Compound & Symmetry & Case & Functional & Remark & Result \\
\hline
ordered GaP0.25As0.75 & R3m & uniaxially strained by -4.5% along [0001], zero transverse strain & DFT (PBE) & - & reciprocal of the direction-averaged inverse hole effective mass 0.139 m_0; elastic strain energy 21.74 meV/atom; uniaxial tensile stress (negative in compression) -6.758 GPa \\
SrPbZr2O6 & I-42m & - & RPBE & doubtful & reciprocal of the direction-averaged inverse hole effective mass 1.859 m_0 \\
monoclinic HfO2 & - & (001) in-plane biaxial strain of +1.5% & DFT (PBEsol) & doubtful & reciprocal of the direction-averaged inverse hole effective mass 2.451 m_0; elastic strain energy 6.486 meV/atom \\
Sc2B3N5 & C2 & - & DFT (PBEsol) & doubtful & reciprocal of the direction-averaged inverse hole effective mass 0.977 m_0 \\
GeTiO4 & P-421m & on the lattice of GeSiO4 & DFT (PBEsol) & - & reciprocal of the direction-averaged inverse hole effective mass 1.457 m_0 \\
CdSeO4 & Cmcm & +2.25% [100] uniaxial strain & PBE+D3 & - & reciprocal of the direction-averaged inverse hole effective mass 1.753 m_0 \\
Rb4AgCl5 & Immm & - & PW91 & doubtful & reciprocal of the direction-averaged inverse hole effective mass 3.354 m_0 \\
ordered Sn0.5Si0.5C & P6_3mc & - & DFT (PBEsol) & - & reciprocal of the direction-averaged inverse hole effective mass 0.481 m_0; polycrystalline shear modulus in the Voigt-Reuss-Hill approximation 114.3 GPa; Young's modulus (Voigt–Reuss–Hill average) 280.3 GPa; C11 334.1 GPa; C12 96.06 GPa \\
Ca2PI & R-3m & +2.4% [11-20] uniaxial strain & DFT (PBE) & - & reciprocal of the direction-averaged inverse hole effective mass 0.703 m_0; elastic strain energy 3.174 meV/atom; uniaxial tensile stress (negative in compression) 1.427 GPa \\
SnSi11 & Cm & - & DFT-LDA & doubtful: the gap is so narrow that the bands may be inverted & reciprocal of the direction-averaged inverse hole effective mass 0.211 m_0 \\
KBiTi2O6 & Fm-3m & - & r2SCAN meta-GGA & doubtful & reciprocal of the direction-averaged inverse hole effective mass 1.415 m_0 \\
Zn3S2Se & P3m1 & (11-20) in-plane biaxial strain of +2.4% & GLLB-SC & - & reciprocal of the direction-averaged inverse hole effective mass 0.384 m_0 \\
Al3AsSb2 & P3m1 & - & DFT (PBEsol) & - & reciprocal of the direction-averaged inverse hole effective mass 0.181 m_0; polycrystalline shear modulus in the Voigt-Reuss-Hill approximation 31.10 GPa; Young's modulus (Voigt–Reuss–Hill average) 79.15 GPa; C11 104.0 GPa; C12 36.43 GPa \\
delafossite ScCuO2 & R-3m & pressurized to 1.5 GPa & AM05 & doubtful & reciprocal of the direction-averaged inverse hole effective mass 0.903 m_0 \\
ordered AlP0.25As0.75 & Pmm2 & (001) in-plane biaxial strain of -2.4% & DFT (PBEsol) & doubtful & reciprocal of the direction-averaged inverse hole effective mass 0.405 m_0 \\
RbNaPb2F6 & P4/mmm & - & DFT-LDA & - & reciprocal of the direction-averaged inverse hole effective mass 1.051 m_0 \\